Computed values

According to r2SCAN+rVV10, HfCl4 adsorbed on clean Pt(111) surface (1.07 nm² surface unit cell) (remark: its electronic state is in doubt) has a nearest-neighbour distance from the molecule's Hf to surface Pt of 2.53 Å, a nearest-neighbour distance from the molecule's Cl to surface Pt of 2.42 Å, a maximum Hf-Cl bond elongation upon adsorption of 9 % and a net Bader charge on the adsorbed molecule of 0.16 e.